| Formula | Space group | Theory | Remark | Result |
|---|---|---|---|---|
| AlAs(110)/BaSnO3(110) | - | r2SCAN+rVV10 | - | work of separation per unit area 1.90 J/m2; shortest interatomic distance across the interface 1.80 Å; interface dipole potential step ΔV 1.21 eV |
| RuO2(110)/Mo2GaC(10-10) | - | r2SCAN+rVV10 | - | work of separation per unit area 2.09 J/m2; shortest interatomic distance across the interface 1.91 Å; contact potential difference Φ(RuO2) − Φ(Mo2GaC) 1.22 eV |
| Pn-3m Ag2O(110) on Pm-3m CsPbBr3(110) | - | r2SCAN+rVV10 | - | work of separation per unit area 0.607 J/m2; shortest interatomic distance across the interface 2.30 Å; interface dipole potential step ΔV -0.567 eV |
| PtSn(10-10)/AgGaS2(101) | - | r2SCAN+rVV10 | this method failed a lab check: work of separation | work of separation per unit area 1.10 J/m2 |
| Ac(111)/InSe(0001) [P63/mmc] | - | r2SCAN+rVV10 | - | shortest interatomic distance across the interface 3.16 Å; interface dipole potential step ΔV -2.07 eV |
| P21/c MoO2(10-1) on Cmce BaSiN2(010) | - | r2SCAN+rVV10 | this method failed a lab check: work of separation | work of separation per unit area 0.912 J/m2 |
| GaSb(110) covered by HfB2 | - | r²SCAN | - | interfacial energy 2.05 J/m2 |
| CdxZn1−xO (x = 0.1875)/CdxZn1−xO (x = 0.25) on Cd0.1875Zn0.8125O(0001) | - | HSE06+SOC | - | conduction-band offset (Cd0.25Zn0.75O minus Cd0.1875Zn0.8125O) -0.0862 eV; theoretical energy gap of Cd0.1875Zn0.8125O 1.96 eV; theoretical energy gap of Cd0.25Zn0.75O 1.90 eV |
| Fd-3m MgCu2(111) on Fm-3m Pd(111) | - | r2SCAN+rVV10 | - | work of separation per unit area 4.24 J/m2; shortest interatomic distance across the interface 2.54 Å; contact potential difference Φ(MgCu2) − Φ(Pd) -0.699 eV |
| Sc5Co2In4 | Pbam, No. 55 | r²SCAN | the crystal is unstable | energy liberated by reaction with solid Al 0.98 eV per Al atom |
| Sb(01-15)/Ni3Se2(10-11) | - | r2SCAN+rVV10 | - | work of separation per unit area 0.655 J/m2; shortest interatomic distance across the interface 2.52 Å; contact potential difference Φ(Sb) − Φ(Ni3Se2) -0.460 eV |
| SnSe2(0001)/Si(111), coincidence cell 2 | - | r2SCAN+rVV10 | - | shortest interatomic distance across the interface 2.33 Å |